Simulation summary

formula, method, remark, d_min(adatom–Ir) at the saddle point of the lowest-energy hopping path [angstrom], "height h at the TS of the most favorable hop, above the top atom of the clean surface [angstrom]", Bader charge at the transition state for the most favourable hop [e], magnitude of the adatom's Hirshfeld spin moment at the transition state of the lowest-barrier hop [Bohr magnetons]
lone Au atom adsorbed on Ir(111) with both in-plane lattice constants expanded by 3%, r²SCAN+rVV10, the program warned about an electronic state, 2.60, 2.15, -0.08, 0.00